First-principles data

Ba2Ag3AuZn4 [P-4m2] by r2SCAN -> bulk modulus B0 54 GPa
Sr4InGa3 [Pmm2] by r2SCAN -> modulus of rigidity 17.7 GPa, E 44.5 GPa, Poisson's ratio ν 0.26, crystal density 4.29 g/cm^3, B 30.5 GPa, A^U 0.51
SmIr3B2 [P6/mmm] by r2SCAN -> R(450 nm) 47 %, R(550 nm) 56 %, R(633 nm) 55 %, R(650 nm) 54 %
ZnSbF5 [Cc] by HSE06 -> calculated band gap 5.4 eV